{"formula": "Fe2PtNi", "sg": "Cmmm", "case": "-3% biaxial strain in the (010) plane", "xc": "DFT-PBEsol", "density of states within about 0.2 eV of the Fermi level [states/eV per atom]": 0.688, "spin polarisation near the Fermi level [%]": -27.45, "largest spin moment on one atom [μB]": 2.612, "energy relative to the unstrained cell [meV/atom]": 28.45, "mean in-plane stress, positive in tension [GPa]": -12.64}